PBEsol run on trigonal Au₂Co₇ (space group P3̄1m, #162), on the lattice of Pd7Au2 finished: calculated band gap = 0.00 eV